Simulation summary

| formula | case | method | remark | standard deviation of the site-dependent formation energy for the charge state q = +1 [eV] | site-to-site spread (1σ) in the formation energy of the -1 state with only the hydride counted for the -1 state [eV] |
|---|---|---|---|---|---|
| interstitial H in amorphous In-Sn-Zn oxide (In:Sn:Zn = 1:1:1) | Fermi level at the conduction band minimum, against ½H2 | HSE06 (relaxed in HSE06) | a learned potential made the glass; not checked against measurements | 0.18 | 0.54 |